- amorphous SiO$_{2}$ surface with an OH density of 4.1 nm⁻², reaction [C2H3O2]* + Mo(cht)(CO)3 → [C2H3O2]Mo(cht)(CO)2* + CO (Mo(cht)(CO)3 = tricarbonyl(cycloheptatriene)molybdenum) at a full inhibitor layer of acetic acid (bound by AcOH + OH* → C2H3O2* + H2O; 3.4 per nm²), less one molecule per cell,, 1.45 nm² surface unit cell, gas-phase pressure of 10 Pa: transition-state theory on optB88-vdW//r2SCAN+rVV10 (remark: not checked against measurements; an unconfirmed saddle; one patch of a glass that a learned potential made; the slab has a lower form; with estimated vibrations) log10 of the net turnover frequency in s⁻¹ at 150 °C, neglecting competing reactions -9.7, log10 of the net turnover frequency in s⁻¹ at 250 °C, neglecting competing reactions -8.0, log10 of the net turnover frequency in s⁻¹ at 350 °C, neglecting competing reactions -6.9